Calculated properties

When orthorhombic intermetallic K₂PdBi₂ [Cmcm] is calculated with r2SCAN+rVV10, the field gradient Vzz (Bi) is 55.9 ×10²¹ V/m², the field gradient's asymmetry (Bi) is 0.06, the quadrupole coupling size (Bi) is 570 MHz and the highest NQR line (Bi) is 95.0 MHz.
When ZrNF [R-3m] is calculated with r2SCAN, the field gradient Vzz (Zr) is 3.29 ×10²¹ V/m², the field gradient's asymmetry (Zr) is 0.00, the quadrupole coupling size (Zr) is 14.0 MHz, the highest NQR line (Zr) is 4.20 MHz, the field gradient Vzz (N) is -0.33 ×10²¹ V/m² and the field gradient's asymmetry (N) is 0.00.
When monoclinic CsC₂O₂ [C2/m] is calculated with r2SCAN, the field gradient Vzz (Cs) is 2.97 ×10²¹ V/m², the field gradient's asymmetry (Cs) is 0.87, the quadrupole coupling size (Cs) is 0.247 MHz, the highest NQR line (Cs) is 0.049 MHz, the field gradient Vzz (C) is 3.45 ×10²¹ V/m² and the field gradient's asymmetry (C) is 0.43.
We ran r2SCAN on hexagonal hafnium palladium telluride Hf₆PdTe₂ [P6̄2m] and found that its field gradient Vzz (Pd) is 4.82 ×10²¹ V/m², its field gradient's asymmetry (Pd) is 0.00, its quadrupole coupling size (Pd) is 76.8 MHz, its highest NQR line (Pd) is 23.1 MHz, its field gradient Vzz (Te) is -5.22 ×10²¹ V/m² and its field gradient's asymmetry (Te) is 0.00.